{"compound": "monoclinic hafnium dioxide", "space_group": "P21/c", "system": "H(i)-N(O) pair, charge -1, spin 1/2, on the O site with 3 Hf at a mean 2.08 Å, about C1 symmetry, nucleus: Hf with 7 O at 2.02 to 2.26 Å, 3.31 Å from the atom with the most spin", "method": "PBEsol on HSE06 geometries", "remark": "hardly checked against measurements for such a metal; this charge is never the stable one; the orbital term is left out, and may be large; the isotropic part lacks core polarization", "A_iso(¹⁷⁷Hf) [MHz]": -1.71, "axial hyperfine constant b of hafnium-177 with A∥ = a + 2b [MHz]": 2.23}
{"compound": "HfZrO4", "space_group": "Pc", "system": "vacancy of Hf next to a vacancy of O, polar orthorhombic phase, Hf and Zr in alternate (001) planes, charge -3, spin 1/2, on the O site with 2 Hf and 1 Zr at a mean 2.11 Å, about C1 symmetry, nucleus: Hf with 6 O at 2.02 to 2.23 Å, 3.54 Å from the atom with the most spin", "method": "DD-PBE0 on HSE06 geometries", "remark": "hardly checked against measurements for such a metal; the isotropic part lacks core polarization", "A_iso(¹⁷⁷Hf) [MHz]": 104, "axial hyperfine constant b of hafnium-177 with A∥ = a + 2b [MHz]": 10.2}